Calculated properties

Crystal  Case  Method  Remark  Surface formation energy (mean of both faces, relative to the crystal and free HF at 0 K) [J/m2]  Energy with respect to the bulk monoclinic (P21/c) phase and isolated HF at 0 K [meV per cation]
a free-standing (100) film of 8 cation layers cut from tetragonal (P42/nmc) Hf0.5Zr0.5O2  indexed on a 3.6 × 3.6 × 5.2 Å cell, Hf and Zr in alternate planes, with 1 HF taken up on each face per 37 Å² cell  r²SCAN on r²SCAN+rVV10 geometries  not checked against measurements; it may have no barrier to the lower form; only metastable  0.43  238.6